{"compound": "Ge7SiC8", "space_group": "No. 160", "method": "r²SCAN+rVV10", "enthalpy of formation [eV atom⁻¹]": 0.79}